Computed values

Q: What does r2SCAN+U give for SrFeTeO6 (P-31c)?
A: The effective density of states for holes at T = 300 K is 9.6e+19 cm⁻³, the energy separation to the next valence band of the same spin is 0.00 eV and the absolute energy difference between the majority- and minority-spin VBMs is 0.95 eV.

Task: estimate the r2SCAN result for Rb2Mg3HgF12 (R-3m).
Answer: effective density of states for holes at T = 300 K 6.8e+20 cm⁻³, energy separation to the next valence band of the same spin 0.00 eV and absolute energy difference between the majority- and minority-spin VBMs 0.05 eV

Task: estimate the r2SCAN result for RbK2GdF6 (C2/m).
Answer: effective density of states for holes at T = 300 K 2.4e+21 cm⁻³, energy separation to the next valence band of the same spin 0.00 eV and absolute energy difference between the majority- and minority-spin VBMs 0.78 eV

Task: estimate the r2SCAN+rVV10 result for Er6CoBr10 (P-1).
Answer: effective density of states for holes at T = 300 K 7.5e+19 cm⁻³, energy separation to the next valence band of the same spin 0.16 eV and absolute energy difference between the majority- and minority-spin VBMs 0.13 eV

Task: estimate the r2SCAN+rVV10 result for Rb4Np3PuSe8 (R-3m).
Answer: effective density of states for holes at T = 300 K 3.3e+19 cm⁻³, energy separation to the next valence band of the same spin 0.12 eV and absolute energy difference between the majority- and minority-spin VBMs 1.78 eV

Q: What does r2SCAN+U give for Ag5Ni2F12 (C2/m)?
A: The effective density of states for holes at T = 300 K is 1.6e+21 cm⁻³, the energy separation to the next valence band of the same spin is 0.00 eV and the absolute energy difference between the majority- and minority-spin VBMs is 0.01 eV.

Q: What does r2SCAN+U+rVV10 give for NiFeCl5 (C2/c)?
A: The effective density of states for holes at T = 300 K is 1.4e+20 cm⁻³, the energy separation to the next valence band of the same spin is 0.15 eV and the absolute energy difference between the majority- and minority-spin VBMs is 0.22 eV.

Q: What does r2SCAN give for Ca3Cu3(AsO4)4 (C2)?
A: The effective density of states for holes at T = 300 K is 5.5e+20 cm⁻³, the energy separation to the next valence band of the same spin is 0.01 eV and the absolute energy difference between the majority- and minority-spin VBMs is 0.29 eV.

Q: What does r2SCAN+U give for Mn3Fe2O8 (C2/m)?
A: The effective density of states for holes at T = 300 K is 2.1e+20 cm⁻³, the energy separation to the next valence band of the same spin is 0.16 eV and the absolute energy difference between the majority- and minority-spin VBMs is 0.96 eV.

Task: estimate the r2SCAN+U result for NaNiIrO4 (Imma).
Answer: effective density of states for holes at T = 300 K 3.8e+20 cm⁻³, energy separation to the next valence band of the same spin 0.00 eV and absolute energy difference between the majority- and minority-spin VBMs 0.05 eV

Q: What does r2SCAN give for Na2SrPuS4 (P2/m)?
A: The effective density of states for holes at T = 300 K is 1.5e+20 cm⁻³, the energy separation to the next valence band of the same spin is 0.00 eV and the absolute energy difference between the majority- and minority-spin VBMs is 0.35 eV.

Q: What does r2SCAN+rVV10 give for Fr2KEuBr6 (Fm-3m)?
A: The effective density of states for holes at T = 300 K is 1.1e+20 cm⁻³, the energy separation to the next valence band of the same spin is 0.00 eV and the absolute energy difference between the majority- and minority-spin VBMs is 0.11 eV.

Task: estimate the r2SCAN+rVV10 result for Na2LiGdI6 (C2).
Answer: effective density of states for holes at T = 300 K 9.7e+19 cm⁻³, energy separation to the next valence band of the same spin 0.00 eV and absolute energy difference between the majority- and minority-spin VBMs 0.08 eV

Q: What does r2SCAN+U+rVV10 give for (NH4)2Ni(SO4)2·6H2O (P21/c)?
A: The effective density of states for holes at T = 300 K is 4.2e+20 cm⁻³, the energy separation to the next valence band of the same spin is 0.00 eV and the absolute energy difference between the majority- and minority-spin VBMs is 0.34 eV.

Task: estimate the r2SCAN+rVV10 result for NpH2Cl8 (C2/m).
Answer: effective density of states for holes at T = 300 K 1.9e+20 cm⁻³, energy separation to the next valence band of the same spin 0.07 eV and absolute energy difference between the majority- and minority-spin VBMs 0.02 eV

Task: estimate the r2SCAN+rVV10 result for EuBr2 (P-3m1).
Answer: effective density of states for holes at T = 300 K 2.2e+21 cm⁻³ and energy separation to the next valence band of the same spin 0.00 eV